With r2SCAN+rVV10 with HSE06 band edges, we obtain for monoclinic BiVO4(11-1)/BiO2(001) a valence band discontinuity ΔE_v (positive if higher in BiVO4) of 1.36 eV and a conduction band discontinuity ΔE_c (positive if higher in BiVO4) of 2.19 eV.
With r2SCAN+rVV10 with HSE06 band edges, we obtain for Fm-3m PbF2(110) on F-43m ZnSe(110) a valence band discontinuity ΔE_v (positive if higher in PbF2) of -2.48 eV and a conduction band discontinuity ΔE_c (positive if higher in PbF2) of 0.603 eV.